First-principles data

| formula | space group | case | functional | result |
|---|---|---|---|---|
| Zr4GaSi | I422 | - | BEEF-vdW | density of states within about 0.2 eV of the Fermi level 0.782 states/eV per atom |
| Y$_{6}$Al$_{2}$C | Fm$\bar{3}$m, No. 225 | - | WC | density of states within about 0.2 eV of the Fermi level 0.672 states/eV per atom |
| HfSnSe2Te2 | P-3m1 | -1.2% uniaxial strain along [0001] | rVV10 | density of states within about 0.2 eV of the Fermi level 0.193 states/eV per atom; energy relative to the unstrained cell 0.543 meV/atom; uniaxial stress, positive in tension -0.402 GPa |
| Zr$_{6}$PtIn | Pm$\bar{3}$, No. 200 | - | SCAN+rVV10 | density of states within about 0.2 eV of the Fermi level 1.058 states/eV per atom |